* MnFeCoNi [F-43m]: r2SCAN average volume per atom 12 Å3/atom
* Ni5O6 [C2/m]: r²SCAN+U average volume per atom 10 Å3/atom
* Mg2MnZn [F-43m]: r2SCAN average volume per atom 17 Å3/atom
* Mn3IrH [P-4m2]: r2SCAN average volume per atom 12 Å3/atom
* SiO(OH)F [P212121]: r²SCAN+rVV10 average volume per atom 11 Å3/atom
* Mn2Co3CuAl2 [Pn-3m]: r2SCAN average volume per atom 12 Å3/atom
* ScNbO4 (scandium orthoniobate) [I41/a]: r2SCAN average volume per atom 11 Å3/atom
* Cs2NaP7 [P1]: HSEsol average volume per atom 35 Å3/atom